| formula | symmetry | functional | result | observed |
|---|---|---|---|---|
| LaNdCo2 | R3m, No. 160 | DFT-r2SCAN | theoretical density 6.51 g/cm³; electronic density of states at the Fermi level N(EF) 0.76 per eV per atom | - |
| Sc10Ti13N27 | C2/m, No. 12 | DFT-PBEsol | theoretical density 4.46 g/cm³; energy above the lowest-energy combination of other phases 116 meV atom⁻¹; electronic density of states at the Fermi level N(EF) 0.14 per eV per atom | - |
| BaFeTe3 | P21/c | DFT-r2SCAN | theoretical density 5.79 g/cm³; energy above the lowest-energy combination of other phases 102 meV atom⁻¹; energy of cohesion 3.51 eV/atom | - |
| Al7O2F17 | Cc, No. 9 | DFT-r2SCAN | theoretical density 3.31 g/cm³; energy above the lowest-energy combination of other phases 36 meV atom⁻¹; energy of cohesion 5.52 eV/atom | - |
| BiAsS3 | Pnma, No. 62 | r²SCAN+rVV10 | theoretical density 5.09 g/cm³; energy above the lowest-energy combination of other phases 45 meV atom⁻¹; energy of cohesion 3.24 eV/atom | - |
| SrZr3N3S2F | Amm2, No. 38 | DFT-r2SCAN | theoretical density 4.65 g/cm³; energy above the lowest-energy combination of other phases 221 meV atom⁻¹; energy of cohesion 6.15 eV/atom | - |
| GaZr2MoN5 | P1, No. 1 | DFT-r2SCAN | theoretical density 6.28 g/cm³ | - |
| Bi2ZrO5 | P2 | r²SCAN+rVV10 | theoretical density 8.05 g/cm³; energy above the lowest-energy combination of other phases 35 meV atom⁻¹; energy of cohesion 5.40 eV/atom | - |
| CuW2O6 | Amm2, No. 38 | DFT-r2SCAN | theoretical density 7.16 g/cm³; energy above the lowest-energy combination of other phases 48 meV atom⁻¹; energy of cohesion 6.11 eV/atom; electronic density of states at the Fermi level N(EF) 0.09 per eV per atom | - |
| Zn2GeN2 | Pm, No. 6 | DFT-r2SCAN | theoretical density 6.34 g/cm³; energy above the lowest-energy combination of other phases 46 meV atom⁻¹; energy of cohesion 3.50 eV/atom; electronic density of states at the Fermi level N(EF) 0.06 per eV per atom | - |
| Ti(CO3)2 | P21/c | r²SCAN+rVV10 | theoretical density 2.93 g/cm³; energy above the lowest-energy combination of other phases 27 meV atom⁻¹; energy of cohesion 6.18 eV/atom | - |
| iron disilicide (FeSi2) | Pnma, No. 62 | DFT-r2SCAN | theoretical density 5.02 g/cm³; energy above the lowest-energy combination of other phases 85 meV atom⁻¹; energy of cohesion 4.86 eV/atom | FeSi2 (Cmce): density 4.94 g/cm³ (298 K, X-ray density) |